Computed values

Within transition-state theory on optB88-vdW//r²SCAN+rVV10, the reaction MoCl5 → MoCl5* (between the inhibitors) at a full inhibitor layer of butanethiol (bound by BuSH → C4H9S* + ½ H2; 6.1 per nm²), less one molecule per cell, on bare W(110) (1.48 nm² cell, gas at 10 Pa) (remark: not checked against measurements; from a constrained structure, not a true saddle; the adsorbed precursor is ionized, so this holds only at about one per cell; the inhibitors move aside, over an unknown barrier; the reference layer relaxed to a lower form; the top may be a constrained point on the way into the layer; with estimated vibrations) is found to have a log10 of the net rate per site in s⁻¹, ignoring competing reactions (250 °C) of 4.1, a log10 of the net rate per site in s⁻¹, ignoring competing reactions (400 °C) of 4.1 and a log10 of the net rate per site in s⁻¹, ignoring competing reactions (550 °C) of 4.0. Within transition-state theory on r²SCAN+rVV10, the reaction CoCp(CO)2 → Co(C5H5)(CO)* + CO* (CoCp(CO)2 = dicarbonyl(cyclopentadienyl)cobalt) at a full inhibitor layer of aniline (bound by aniline → C6H6N* + ½ H2; 5.4 per nm²), less one molecule per cell, on clean Cu(111) surface (1.48 nm² cell, gas at 10 Pa) (remark: not checked against measurements; from a constrained structure, not a true saddle; the product can fall back, so it assumes a further step that takes 1 s; the top may be a constrained point on the way into the layer; with estimated vibrations) is found to have a log10 of the net rate per site in s⁻¹, ignoring competing reactions (150 °C) of -27.5, a log10 of the net rate per site in s⁻¹, ignoring competing reactions (250 °C) of -24.8 and a log10 of the net rate per site in s⁻¹, ignoring competing reactions (350 °C) of -22.9. Within transition-state theory on rev-vdW-DF2//r²SCAN+rVV10, the reaction [C4H12NSi]* + Ru(tmm)(CO)3 → [C4H12NSi]Ru(tmm)(CO)2* + CO (Ru(tmm)(CO)3 = tricarbonyl(trimethylenemethane)ruthenium) at a full inhibitor layer of bis(dimethylamino)dimethylsilane (bound by SiMe2(NMe2)2 + H* → SiC4H12N* + C2H7N; 2.0 per nm²) on Mo native oxide, modeled as a-MoO3 with 4.1 OH/nm² (1.46 nm² cell, gas at 10 Pa) (remark: not checked against measurements; an unconfirmed saddle; one patch of a glass that a learned potential made; with estimated vibrations) is found to have a log10 of the net rate per site in s⁻¹, ignoring competing reactions (150 °C) of -16.1, a log10 of the net rate per site in s⁻¹, ignoring competing reactions (250 °C) of -13.1 and a log10 of the net rate per site in s⁻¹, ignoring competing reactions (350 °C) of -11.1. The reaction [C6H6N]* + CCTBA → [C6H6N]Co2(CO)5(C6H10)* + CO (CCTBA = dicobalt hexacarbonyl tert-butylacetylene) at a full inhibitor layer of aniline (bound by aniline → C6H6N* + ½ H2; 1.9 per nm²) on clean Ru(0001) surface (1.57 nm² cell, gas at 10 Pa) was studied in transition-state theory on rev-vdW-DF2//r²SCAN+rVV10 (remark: not checked against measurements; a spectator ligand has slipped on or left its metal; the product can fall back, so it assumes a further step that takes 1 s; with estimated vibrations), where its log10 of the net rate per site in s⁻¹, ignoring competing reactions (150 °C) equals -3.7, its log10 of the net rate per site in s⁻¹, ignoring competing reactions (250 °C) equals -6.6 and its log10 of the net rate per site in s⁻¹, ignoring competing reactions (350 °C) equals -7.7. The reaction O-[C3H9Si]* + SiH(NMe2)3 → O-SiH(NMe2)2* + [C3H9Si]NMe2 (SiH(NMe2)3 = tris(dimethylamino)silane) at a full inhibitor layer of (dimethylamino)trimethylsilane (bound by SiMe3(NMe2) + H* → SiC3H9* + C2H7N; 0.7 per nm²) on methyl-functionalized amorphous SiO2 (model of SiOCH) with 2.8 Si-CH3/nm² and 1.4 OH/nm² (1.45 nm² cell, gas at 10 Pa) was studied in transition-state theory on HSE06-D3(BJ)//r²SCAN+rVV10 (remark: not checked against measurements; from a constrained structure, not a true saddle; one patch of a glass that a learned potential made; the slab may have a lower form; with estimated vibrations), where its log10 of the net rate per site in s⁻¹, ignoring competing reactions (150 °C) equals -18.9, its log10 of the net rate per site in s⁻¹, ignoring competing reactions (250 °C) equals -15.9 and its log10 of the net rate per site in s⁻¹, ignoring competing reactions (350 °C) equals -13.9. The reaction O-H* + Y(MeCp)3 → O-Y(MeCp)2* + MeCpH (Y(MeCp)3 = tris(methylcyclopentadienyl)yttrium) at a full inhibitor layer of butanethiol (bound by BuSH + OH* → C4H9S* + H2O; 3.3 per nm²) on amorphous HfO2 with 6.7 OH per 100 Å² of surface (1.19 nm² cell, gas at 10 Pa) was studied in transition-state theory on r²SCAN+rVV10 (remark: not checked against measurements; a spectator ligand has slipped on or left its metal; a surface atom is drawn up, over an unknown barrier; an unconfirmed saddle; crowded by its periodic images; one patch of a glass that a learned potential made; the separated products may be too high; with estimated vibrations), where its log10 of the net rate per site in s⁻¹, ignoring competing reactions (150 °C) equals -17.9, its log10 of the net rate per site in s⁻¹, ignoring competing reactions (250 °C) equals -15.1 and its log10 of the net rate per site in s⁻¹, ignoring competing reactions (350 °C) equals -13.2. The reaction [C3H7O]* + Ru(tmm)(CO)3 → [C3H7O]Ru(tmm)(CO)2* + CO (Ru(tmm)(CO)3 = tricarbonyl(trimethylenemethane)ruthenium) at a full inhibitor layer of isopropanol (bound by iPrOH → C3H7O* + ½ H2; 5.0 per nm²) on pristine (100) surface of TiN (1.78 nm² cell, gas at 10 Pa) was studied in transition-state theory on rev-vdW-DF2//r²SCAN+rVV10 (remark: not checked against measurements; from a constrained structure, not a true saddle; its electronic state is in doubt; the final products' energy is unknown; with estimated vibrations), where its log10 of the net rate per site in s⁻¹, ignoring competing reactions (150 °C) equals -72.0, its log10 of the net rate per site in s⁻¹, ignoring competing reactions (250 °C) equals -58.7 and its log10 of the net rate per site in s⁻¹, ignoring competing reactions (350 °C) equals -49.7. Within transition-state theory on ωB97M-V//r²SCAN+rVV10, the reaction O-H* + HfCl4 → O-HfCl3* + HCl at a full inhibitor layer of bis(dimethylamino)dimethylsilane (bound by SiMe2(NMe2)2 + H* → SiC4H12N* + C2H7N; 1.8 per nm²) on amorphous Al2O3 with 7.2 OH per 100 Å² of surface (1.11 nm² cell, gas at 10 Pa) (remark: not checked against measurements; a lower path may exist; from a constrained structure, not a true saddle; one patch of a glass that a learned potential made; the separated products may be too high; the slab has a lower form; the top may be a constrained point on the way into the layer; with estimated vibrations) is found to have a log10 of the net rate per site in s⁻¹, ignoring competing reactions (150 °C) of -4.6, a log10 of the net rate per site in s⁻¹, ignoring competing reactions (250 °C) of -1.3 and a log10 of the net rate per site in s⁻¹, ignoring competing reactions (350 °C) of 0.8.